Calculated properties

When Sc8Se3S3 [C2/m] is calculated with MACE-MPA-0 (machine-learned potential), the volume is 20.7 Å³ per atom.